compound & symmetry & method & result \\
\hline
orthorhombic Re-Mn compound ReMn & No. 26 & r²SCAN & bulk modulus 210 GPa \\
orthorhombic SrCuC (strontium copper carbide) & No. 59 & r²SCAN & volume 19.9 Å³ per atom \\
hexagonal Sc$_{12}$Co$_7$B$_{16}$ (scandium cobalt boride) & No. 191 & r²SCAN & shear modulus 89 GPa; Young's modulus 226 GPa \\
rhombohedral SrSi$_8$ (strontium silicide) & No. 166 & r²SCAN & shear modulus 59.9 GPa; Young's modulus 144 GPa \\
tetragonal CuMgMnGaO$_4$ & No. 82 & r2SCAN+U & density 4.70 g/cm³ \\
hexagonal FePdSnGeS$_4$ & No. 186 & r2SCAN+rVV10 & magnetic moment 0.00 μB per atom \\
tetragonal Sr$_4$ScHO$_5$ & No. 82 & r²SCAN & formation energy -2.84 eV per atom \\
CaLaMnTaO6 & P21 & r2SCAN+U & largest atomic moment 4.19 μB; magnetisation 0.00 T; lead of parallel spins over the best other order -4 meV per magnetic atom \\